Calculated properties

r2SCAN+rVV10 run on free-standing rutile (P42/mnm) TiO2(110) slab with 6 cation layers, 2×1 cell, bare, 1 Mg_Ti + 1 V_O per 38 Å² cell, dopants in the second cation layer (remark: this method missed its lab check) finished: E_seg relative to the middle of the film (negative means favorable) = 0.096 eV per Mg
r2SCAN run on In-Ga-Zn oxide (amorphous, 1:1:4 metal atomic ratio), O atom (bonded to 1 Ga and 3 Zn; 2.74 Å from the defect) at interstitial H (charge -1; as H on metal; nearest metals Zn at 1.6 Å, Zn at 1.8 Å, Zn at 2.7 Å, Zn at 3.0 Å and Ga at 3.1 Å) (remark: not checked against measurements; a learned potential made the glass; usually not the lowest form at this charge; without the cell's charged background, about 0.2 eV higher per unit of positive charge; with the core hole its sign may differ) finished: initial-state O 1s binding energy relative to the average for oxygen in the defect-free film = 0.07 eV, ΔE_B(O 1s, initial state) with respect to the same site in the defect-free cell = -0.07 eV
rev-vdW-DF2 run on Sc(N(CH3)2)3 adsorbed on Al/Sc-terminated Al3Sc(111) precovered with 10.3 H per nm², lateral cell area: 2.03 nm² (remark: the surface itself rearranges) finished: d_min(Sc–Al), adsorbate Sc to surface Al = 2.90 Å, shortest Sc_ads–Sc_surf distance = 3.40 Å, d_min(N–Sc), adsorbate N to surface Sc = 2.26 Å, r_max(Sc–N), adsorbate-internal bonds = 2.26 Å, r_max(C–N), adsorbate-internal bonds = 1.48 Å, Sc–C bond distance in the adsorbate = 2.74 Å
r2SCAN+rVV10 run on amorphous InGaZnO4 with 6.9 OH per nm², band of the torsion of OH bonded to Mo (mixed with the bend of OH bonded to Mo; one mode per cell) at the reacting site after the step O-MoO2Cl* + H2O → O-MoO2(OH)* + HCl (earlier: MoO2Cl2 binds at O-H and loses Cl as HCl), 1.2 nm² cell (remark: such values missed their lab check in r2SCAN+rVV10; one small patch, and a learned potential made the glass; the product may have lower forms) finished: ν̃_harm = 1278 1/cm, harmonic wavenumber with deuterium substituted for hydrogen = 934 1/cm
PBEsol on r2SCAN geometries run on Ni2Si (Pnma, No. 62), Ru impurity, chemical-potential range limited by precipitation of the pure elements or by vacancies forming spontaneously, without other compounds as competing phases (remark: the same calculation in r2SCAN missed its lab check) finished: equilibrium activation energy Q for diffusion via Ni vacancies in the Ni-rich limit, measured from its lowest-energy site = 2.64 eV, equilibrium activation energy Q for diffusion via Ni vacancies in the Si-rich limit, measured from its lowest-energy site = 1.70 eV
PBEsol on HSE06 geometries run on monoclinic HfO2, La_{Hf}–Ta_{Hf}, charge -1, spin 1/2, about C1 symmetry, nucleus: Ta with 7 O at 1.98 to 2.25 Å, part of the defect and with the most spin (remark: transition-metal guests' couplings missed their lab check; the orbital term is left out, and may be large; the isotropic part lacks core polarization) finished: tantalum-181 axial hyperfine constant (A∥ − a)/2 = -61.2 MHz
CCSD(T)//ωB97X-D3(BJ) run on the gas-phase dissociative ionization e⁻ + InMe3(SMe2) → InMe2(SMe2) + CH3⁺ + 2 e⁻ (remark: not checked against measurements) finished: thermochemical threshold at 0 K = 12.63 eV
LAK on r2SCAN geometries run on indium gallium oxide (amorphous, 2 In per 1 Ga), In atom (bonded to 6 O; 2.67 Å from the defect) at interstitial H (charge -1; as a hydroxyl; nearest metals Ga at 2.6 Å, In at 2.7 Å, In at 2.7 Å, In at 2.8 Å and Ga at 3.0 Å) (remark: such values missed their lab check, which had only other elements; a learned potential made the glass; it may ionize in a larger cell; metals trap two of the electrons, and in HSE06 such forms are almost never as stable as charge +1) finished: ¹¹⁵In C_Q = -191 MHz
HISS run on •N≡Ga3 dangling bond with an added F, near the interface of Al2O3 on GaN(0001), 1.3 Å deep in GaN, interface 2, N-face (000-1) GaN/Al2O3 (remark: one site in one model; a lower structure may be missing; the passivant doesn't stay bonded at the defect; the defect moves or rebonds away from this site; its depth differs with its charge; the same calculation in HSE06 missed its lab check) finished: defect transition level (-1/-2) above E_V of GaN = 2.49 eV
harmonic transition-state theory on rev-vdW-DF2 run on the reaction CH3CH2I* → CH3CHI* + H* on Mo(110) precovered with 1.7 C6H6 per nm², 1.75 nm² cell (remark: this method missed its lab check on clean surfaces' barriers; any barrier to entering the layer is left out; only an estimate, as no saddle converged; may be too fast, as any rise to the separated fragments isn't counted; a reactant or product has no intact minimum; further bonds break past the saddle) finished: log10 of the reactive sticking probability at 300 °C, assuming no blocking by the layer = 0.0
PBEsol on HSE06 geometries run on periclase (MgO), Rh_{Mg} center, charge 0, spin 1/2, about D4h symmetry, nucleus: Rh with 6 O at 2.12 to 2.28 Å, part of the defect and with the most spin (remark: transition-metal guests' couplings missed their lab check; the orbital term is left out, and may be large) finished: ¹⁰³Rh isotropic hyperfine coupling constant A_iso = 24.7 MHz, anisotropic ¹⁰³Rh hyperfine constant b (A∥ = a + 2b) = -25.1 MHz
r2SCAN run on SiC (P63mc), wurtzite structure, in tension along [10-10], other stresses relaxed (remark: this method missed its lab check) finished: ideal tensile strength σ_ideal at the first Cauchy stress maximum = 55.4 GPa, ratio of theoretical strength to Young's modulus (σ_th/E) = 0.108
r2SCAN run on substitutional Ga on the Ti site in amorphous Ru50Ti50, mean of the per-site values (remark: a learned potential made the glass) finished: electrons lost by Ga according to Bader charge analysis = -0.03 e, atomic volume of Ga from Bader analysis = 13.9 Å³, atomic magnetic moment of Ga = 0 μB, first-neighbour distance of the Ga atom = 2.56 Å
RPBE on rescaled rev-vdW-DF2 geometries run on atomic B on the W(100) surface, 1.2 B atoms/nm², most stable site (remark: the same calculation in rev-vdW-DF2 missed its lab check on pure metals) finished: reaction energy ΔE of BH3(g) → B(ads) + 3/2 H2(g) (ΔE < 0 exothermic) = -2.24 eV
RPBE run on Nb diffusion along the Σ7 (21-30)[0001] symmetric tilt grain boundary in hcp Ru (remark: the same calculation in r2SCAN missed its lab check) finished: E_m of the Nb–vacancy complex on Ru sites, ∥ [0001] = 2.17 eV, E_m of the Nb–vacancy complex on Ru sites, ∥ [4-510] = 2.68 eV
TASK run on an N vacancy near the interface of pseudomorphic Al0.5Ga0.5N on GaN(0001), 6.0 Å into the Al0.5Ga0.5N from interface 1, the Ga face, (0001), of GaN against Al0.5Ga0.5N, at a site bonded to 2 Al + 2 Ga (remark: one site in one model; a metastable level in HSE06; the same calculation in HSE06 missed its lab check) finished: defect transition level (+3/+2) above E_V of GaN = 0.35 eV, defect transition level (+2/+1) above E_V of GaN = 0.06 eV
PBEsol on HSE06 geometries run on 3C-GaP, N_{P}–v_{Ga}, charge -2, spin 1/2, about C1 symmetry, nucleus: Ga with 4 P at 2.34 to 2.38 Å, 2.34 Å from the atom with the most spin (remark: the isotropic part lacks core polarization) finished: ⁶⁹Ga isotropic hyperfine coupling = -20.5 MHz, dipolar hyperfine coupling T(⁶⁹Ga) (A∥ = A_iso + 2T) = 1.49 MHz
r2SCAN+rVV10 run on RuO4 adsorbed on bare In0.5Ga0.5As(110), coverage 0.69 per nm², intact (remark: the alloy is an ordered stand-in; a bond of the surface opens) finished: surface preparation energy (distortion to the adsorption geometry) = 4.23 eV, distortion energy of the adsorbate, E_dist,ads = 4.96 eV, E_int between the deformed adsorbate and surface = -12.16 eV, ΔE_c,nl on adsorption (nonlocal dispersion term) = -0.38 eV, change in zero-point energy upon adsorption = 0.01 eV, highest harmonic wavenumber of the adsorbate = 1010 1/cm
r2SCAN run on TiSi2 (Cmcm, No. 63), tungsten interstitial migration, setting with a shortest and b longest finished: magnetic moment of W at the transition state = 0 μB, saddle-point relaxation volume = 29.0 Å³, d_min(W-Si) at the TS = 2.33 Å, d_min(W-Ti) at the TS = 2.63 Å
PBEsol on rescaled r2SCAN geometries run on NiAl (Pm-3m, No. 221), Cu-O complex (substitutional Cu and off-center substitutional O on two Ni sites), isostructural with CsCl, 108 sites per supercell, pair at 4.94 Å with a nominal site separation of 4.05 Å, coordination shells sharing no host atoms, 4 aluminum and 1 nickel atoms around the oxygen (remark: not checked against measurements; may include binding to the vacancy beside O) finished: binding energy of the complex (positive if association is favoured) = 0.009 eV
r2SCAN with HSE06 band edges run on ordered Mg0.125Zn0.875Se (F-43m, No. 216), Ta_{Mg} center, ordered alloy finished: no-phonon line energy for electron trapping by the defect in charge state +2 = 1.50 eV, structural relaxation energy after a defect of charge +2 captures an electron = 0.26 eV, mean phonon energy ħω for electron capture at q = +2 = 25 meV, HR factor S, lower limit (e⁻ capture, charge state +2) = 10.3, configuration-coordinate crossing-point barrier for electron capture by the +2 charge state = 1.47 eV, emission FWHM at 300 K for electron capture in charge state +2 = 0.28 eV
r2SCAN+rVV10//rev-vdW-DF2 run on SiBrCl2(a) → SiBrCl(a) + Cl(a) on the Si-terminated (110) face of Mo5Si3 (remark: not checked against measurements) finished: ΔE_r (each adsorbed species calculated separately) = -0.89 eV
r2SCAN run on diamond-cubic Ge, N_{Ge}–Si_{Ge}, lowest-energy configuration for each charge state finished: lowest principal elastic dipole moment at charge 0 (positive sign: defect expands the lattice) = -15.1 eV, intermediate eigenvalue of the elastic dipole tensor in charge state 0 (positive for lattice expansion) = -14.4 eV, highest principal component of the elastic dipole tensor, P_max (charge state 0, positive for expansion of the host) = 0.1 eV
RPBE run on cluster of 2 In atoms on the bare TiC(100) surface, best structure from the search, no reaction with the substrate (remark: the same calculation in r2SCAN+rVV10 missed its lab check) finished: binding energy per atom relative to isolated adatoms (positive = bound) = -0.01 eV, dissociation energy for loss of one atom as an isolated adatom = -0.01 eV, average binding energy per atom of the supported cluster, free-atom reference (positive = bound) = 1.63 eV
CCSD(T)//ωB97X-D3(BJ) run on gas-phase dissociative electron attachment e⁻ + C2F5CH=CH2 → CH2CHCF2 + CF3⁻, parent molecule: 3,3,4,4,4-pentafluoro-1-butene (remark: not checked against measurements) finished: thermochemical threshold at 0 K = 1.92 eV
HSE06 run on 2H-AlN, Au_{Al} center, charge +2, spin 1, about C3v symmetry, nucleus: N with 4 Al at 1.91 to 2.13 Å, 3.03 Å from the atom with the most spin finished: nitrogen-14 hyperfine interaction tensor eigenvalue closest to zero = 0.55 MHz, principal component of A(¹⁴N) with the second-largest magnitude = 0.55 MHz, ¹⁴N hyperfine A-tensor eigenvalue with the largest absolute value = 1.07 MHz, part of the ¹⁴N hyperfine constant a_iso due to core-electron spin polarization = -0.70 MHz
LAK on r2SCAN geometries run on In-Ga-Zn oxide (amorphous, 5:1:3 metal atomic ratio), O atom (bonded to 2 In and 2 Zn; 2.79 Å from the defect) at an O vacancy holding one H (charge -1; as H on metal; the missing O was bonded to 2 In, 1 Ga and 1 Zn; nearest metals Ga at 1.8 Å, In at 2.1 Å, In at 2.2 Å, Zn at 2.2 Å and In at 3.5 Å) (remark: such values missed their lab check; a learned potential made the glass; it may ionize in a larger cell; metals trap two of the electrons, and in HSE06 such forms are almost never as stable as charge +1) finished: ¹⁷O NMR quadrupolar coupling parameter C_Q = 3.87 MHz
HSE06 run on F at an O vacancy near the interface of SiO2 with the polar faces of 4H-SiC, 2.6 Å into the a-SiO2 from interface 1, (0001) Si face of 4H-SiC in contact with SiO2 (remark: one site in one model; the passivant doesn't stay bonded at the defect; this method missed its lab check) finished: isotropic C-13 HFC of the atom with the most spin, q = 0 = 91.0 MHz
B2GP-PLYP-D3(BJ)//ωB97X-D3(BJ) run on the gas-phase dissociative ionization e⁻ + Al(OH)(Me-amd)2 → Al(OH)(Me-amd)⁺ + Me-amd + 2 e⁻, Me-amd: N,N'-dimethylacetamidinato (remark: not checked against measurements) finished: thermochemical threshold at 0 K = 9.96 eV
r2SCAN run on Mg_Ga near the a-Al2O3/a-InGa3Zn2O8 interface, 0.3 Å into the amorphous InGa3Zn2O8 from interface 1, at a site bonded to 4 O, Fermi level at the VBM of amorphous InGa3Zn2O8, against hcp Mg and α-Ga (remark: one site in one model; not checked against measurements) finished: E_f (q = 0) = 0.35 eV, E_f (q = -1) = 0.65 eV
PBEsol on rescaled r2SCAN geometries run on Ta2C (P-3m1, No. 164), chlorine trapped by the carbon vacancy (remark: not checked against measurements; the lowest interstitial has a host atom off its site, which may take a high barrier to reach; in the undisturbed crystal it would dissolve less, bind to vacancies more strongly and perhaps move faster) finished: log10 of the vacancy concentration per host atom required to trap 50% of the Cl at 100 °C = -42.9, log10 of the vacancy concentration per host atom required to trap 50% of the Cl at 400 °C = -23.5, log10 of the vacancy concentration per host atom required to trap 50% of the Cl at 800 °C = -14.5
r2SCAN on PBEsol geometries run on ZrSi2 (Cmcm), antisite disorder, long-range order parameter 0.76, where 1 is ordered and 0 random (remark: the lattice partly rebuilt itself on relaxing) finished: estimated relative weight of Zr states in the Fermi-level PDOS = 70 %, estimated relative weight of Si states in the Fermi-level PDOS = 30 %